First-principles data

monoclinic P21/c ZrO2 co-doped with Sc (9.38%) and V (9.38%) on the cation sublattice, zero stress, one Zr26Sc3V3O64 special quasirandom structure (SQS) by r²SCAN+rVV10 -> mean static relative permittivity at constant strain 22.8, minimum principal value of the static relative permittivity tensor at fixed strain 17.4, intermediate principal static dielectric constant (strain-clamped) 24.1, highest principal static relative permittivity at constant strain 26.7
Ca-doped polar orthorhombic Hf0.25Zr0.75O2 (Pca2₁) with Ca on 3.12% of cation sites and charge-compensating vacancies on 1.56% of O sites, zero stress, one Zr24Hf7CaO63 special quasirandom structure (SQS) by r²SCAN+rVV10 -> mean static relative permittivity at constant strain 24.1, long-axis (a) static dielectric constant, strain-clamped 20.7, b-axis static k value at fixed strain 25.3, static relative permittivity ε_r along the polar c-axis at constant strain 26.3